DFT results

Task: estimate the DFT-HSE06 result for iridium silicide (Ir2Si) (space group Fm-3m).
Answer: density of states within about 0.2 eV of the Fermi energy 0.592 states/eV per atom and mean Fermi velocity ⟨vF⟩ 8.368 10⁵ m/s

Task: estimate the PET-OMat-S (machine-learned potential) result for ReMoB2 (space group Amm2).
Answer: lowest optical-branch frequency at the BZ center (negative for an imaginary mode) 157.7 1/cm